Crystal	Space group	Method	Mean atomic volume [Å^3/atom]
Ag₄Br₂I₃Cl₃	Cm	rVV10	29.2
Zr₄InGeN₂	P6̄m2	PBEsol	16.3